ωB97M-V//ωB97X-D3(BJ) run on unimolecular gas-phase decomposition of (CF3CO)2O to CF3C(O)OCO + CF3, parent molecule: trifluoroacetic anhydride (remark: not checked against measurements) finished: D_0 = 3.84 eV
B2GP-PLYP-D3(BJ)//ωB97X-D3(BJ) run on the gas-phase dissociation iBu → iPr + CH2, parent molecule: isobutyl radical (remark: not checked against measurements) finished: D_0 = 4.02 eV
B2GP-PLYP-D3(BJ)//ωB97X-D3(BJ) run on gas-phase dissociation AlEt2 → AlEt + C2H5 (remark: not checked against measurements) finished: D_0 = 1.64 eV
ωB97M-V//ωB97X-D3(BJ) run on gas-phase dissociation SnMe3(OCH2CF3) → SnMe2(OCH2CF3) + CH3 (remark: not checked against measurements) finished: D_0 = 2.97 eV
ωB97M-V//ωB97X-D3(BJ) run on gas-phase dissociation AlMe2(NMe3) → AlMe(NMe3) + CH3 (remark: not checked against measurements) finished: D_0 = 2.20 eV
CCSD(T)//ωB97X-D3(BJ) run on gas-phase dissociation Y(vinyl)Cl2 → Y(vinyl)Cl + Cl (remark: not checked against measurements) finished: D_0 = 5.36 eV
B2GP-PLYP-D3(BJ)//ωB97X-D3(BJ) run on gas-phase SnH2Br fragmenting into SnHBr and atomic hydrogen (remark: not checked against measurements) finished: D_0 = 1.47 eV
CCSD(T)//ωB97X-D3(BJ) run on gas-phase dissociation InH2Me → InHMe + H (remark: not checked against measurements) finished: D_0 = 3.03 eV
r2SCAN-D4//ωB97X-D3(BJ) run on unimolecular gas-phase decomposition of TiCl(NH2)2 to TiCl(NH2) + NH2 (remark: not checked against measurements) finished: D_0 = 4.00 eV
B2GP-PLYP-D3(BJ)//ωB97X-D3(BJ) run on gas-phase dissociation guan → (CH3)2NC(N)NCH(CH3)2 + iPr, parent molecule: the neutral radical of the N,N'-diisopropyl-2-dimethylamidoguanidinato ligand (remark: not checked against measurements) finished: D_0 = 3.03 eV
PBE0-D3(BJ)//ωB97X-D3(BJ) run on the gas-phase dissociation InMe3(PMe3) → InMe2(PMe3) + CH3 (remark: not checked against measurements) finished: D_0 = 2.70 eV
CCSD(T)//ωB97X-D3(BJ) run on unimolecular gas-phase decomposition of Co(SiH3)(CO)2 to Co(CO)2 + SiH3 (remark: not checked against measurements; a ground state's spin is unsure) finished: D_0 = 1.70 eV
CCSD(T)//ωB97X-D3(BJ) run on gas-phase fragmentation of Ni(NH3) into atomic nickel and NH3 (remark: not checked against measurements; a ground state's spin is unsure) finished: D_0 = 0.80 eV
ωB97M-V//ωB97X-D3(BJ) run on gas-phase dissociation Si(CH2SiMe3)F3 → Si(CH2SiMe3)F2 + F (remark: not checked against measurements) finished: D_0 = 7.06 eV
PBE0-D3(BJ)//ωB97X-D3(BJ) run on the gas-phase dissociation WHF5 → WHF4 + F (remark: not checked against measurements) finished: D_0 = 4.29 eV
CCSD(T)//ωB97X-D3(BJ) run on gas-phase dissociation InH3(SMe2) → InH2(SMe2) + H (remark: not checked against measurements) finished: D_0 = 3.13 eV